DFT results

[r2SCAN + SOC + Boltzmann transport with a constant mean free path] LuCu2Si2 (I4/mmm, #139), r2SCAN-optimized geometry (remark: not checked against measurements): three-axis-averaged transverse orbital Δρ/ρ(0) at Bℓ = 100 T nm (ℓ the mean free path) = 0.56 %, three-axis-averaged transverse orbital Δρ/ρ(0) at Bℓ = 1000 T nm (ℓ the mean free path) = 19 %, ordinary (orbital) longitudinal magnetoresistance averaged over three axes at a field–mean-free-path product of 100 T nm = 0.29 %, ordinary (orbital) longitudinal magnetoresistance averaged over three axes at a field–mean-free-path product of 1000 T nm = 10 %
[LAK + Boltzmann transport with a constant mean free path] PdTe2 (P-3m1, #164), r2SCAN-optimized geometry (remark: not checked against measurements; without dispersion, so weakly bound layers or chains may lie too far apart): three-axis-averaged transverse orbital Δρ/ρ(0) at Bℓ = 100 T nm (ℓ the mean free path) = 2.1 %, three-axis-averaged transverse orbital Δρ/ρ(0) at Bℓ = 1000 T nm (ℓ the mean free path) = 57 %, ordinary (orbital) longitudinal magnetoresistance averaged over three axes at a field–mean-free-path product of 100 T nm = 1.6 %, ordinary (orbital) longitudinal magnetoresistance averaged over three axes at a field–mean-free-path product of 1000 T nm = 42 %
[r2SCAN + SOC + Boltzmann transport with a constant mean free path] Li2IrGa (F-43m, #216), r2SCAN-optimized geometry (remark: not checked against measurements): three-axis-averaged transverse orbital Δρ/ρ(0) at Bℓ = 100 T nm (ℓ the mean free path) = 0.62 %, three-axis-averaged transverse orbital Δρ/ρ(0) at Bℓ = 1000 T nm (ℓ the mean free path) = 21 %, ordinary (orbital) longitudinal magnetoresistance averaged over three axes at a field–mean-free-path product of 100 T nm = 0.23 %, ordinary (orbital) longitudinal magnetoresistance averaged over three axes at a field–mean-free-path product of 1000 T nm = 4.9 %
[HSE06 + Boltzmann transport with a constant mean free path] Ti2Ag (I4/mmm), r2SCAN structure (remark: not checked against measurements): three-axis-averaged transverse orbital Δρ/ρ(0) at Bℓ = 100 T nm (ℓ the mean free path) = 0.24 %, three-axis-averaged transverse orbital Δρ/ρ(0) at Bℓ = 1000 T nm (ℓ the mean free path) = 13 %, ordinary (orbital) longitudinal magnetoresistance averaged over three axes at a field–mean-free-path product of 100 T nm = 0.21 %, ordinary (orbital) longitudinal magnetoresistance averaged over three axes at a field–mean-free-path product of 1000 T nm = 11 %